Computed values

DFT (r2SCAN) gives NbK2Si6O15 (P-1) an average niobium spin moment with its induced spin polarisation included of 1 Bohr magnetons.

r2SCAN+U predicts that MnTiP2O8 (P21/m) has an average manganese spin moment with its induced spin polarisation included of 5 Bohr magnetons.

r2SCAN+rVV10 gives CdGd2S4 (Fd-3m) an average gadolinium spin moment with its induced spin polarisation included of 7 Bohr magnetons.

r2SCAN+U gives VRb3OF5 (I4mm) an average vanadium spin moment with its induced spin polarisation included of 1 Bohr magnetons.

DFT (r2SCAN) predicts that dibarium ferrite (Ba2Fe2O5) (P4/mmm) has an average iron spin moment with its induced spin polarisation included of 4.58 Bohr magnetons.

DFT (r2SCAN) gives IrNiCa2O6 (C2/m) an average nickel spin moment with its induced spin polarisation included of 1.84 Bohr magnetons and an average iridium spin moment with its induced spin polarisation included of 2.7 Bohr magnetons.

r2SCAN+U gives PdNiMgF6 (P42nm) an average nickel spin moment with its induced spin polarisation included of 2 Bohr magnetons and an average palladium spin moment with its induced spin polarisation included of 2 Bohr magnetons.

DFT (r2SCAN) gives IrMgSr2O6 (I4/m) an average iridium spin moment with its induced spin polarisation included of 2.77 Bohr magnetons.

r2SCAN+U predicts that FeCa2TeO6 (P-1) has an average iron spin moment with its induced spin polarisation included of 4 Bohr magnetons.

r2SCAN+U gives OsMg2EuH8 (P-3m1) an average europium spin moment with its induced spin polarisation included of 7 Bohr magnetons.

r2SCAN+U+rVV10 predicts that PbMoCl6 (C2/c) has an average molybdenum spin moment with its induced spin polarisation included of 2 Bohr magnetons.

r2SCAN+U predicts that MnVCl4 (Imma) has an average manganese spin moment with its induced spin polarisation included of 5 Bohr magnetons and an average vanadium spin moment with its induced spin polarisation included of 3 Bohr magnetons.

DFT (r2SCAN) gives TiGdO3 (Pnma) an average gadolinium spin moment with its induced spin polarisation included of 6.93 Bohr magnetons and an average titanium spin moment with its induced spin polarisation included of 0.93 Bohr magnetons.

DFT (r2SCAN) predicts that CrRb2CsH6 (Fm-3m) has an average chromium spin moment with its induced spin polarisation included of 3 Bohr magnetons.

DFT (r2SCAN) predicts that TbCu3Fe4O12 (Im-3) has an average iron spin moment with its induced spin polarisation included of 4.64 Bohr magnetons.

DFT (r2SCAN) predicts that cesium sodium hexacyanoferrate(III) (Cs2NaFe(CN)6) (P21/c) has an average iron spin moment with its induced spin polarisation included of 1 Bohr magnetons.